Q: What does scalar-relativistic r2SCAN give for an isolated pair of neutral Nb and Tc atoms (lowest electronic state found, spin-unrestricted) (remark: spin-contaminated, so the true ground state's may differ)?
A: The net number of unpaired spins at a separation of 1.5 Å is 0.00, the net number of unpaired spins at a separation of 1.6 Å is 0.00 and the net number of unpaired spins at a separation of 2 Å is 0.00.

Q: What does scalar-relativistic MP2 give for an isolated pair of neutral Sc and In atoms (lowest electronic state found, spin-unrestricted) (remark: unlike r2SCAN's)?
A: The net number of unpaired spins at a separation of 0.35 Å is 0.00, the net number of unpaired spins at a separation of 1.4 Å is 0.00, the net number of unpaired spins at a separation of 1.5 Å is 0.00, the net number of unpaired spins at a separation of 1.6 Å is 0.00 and the net number of unpaired spins at a separation of 1.8 Å is 0.00.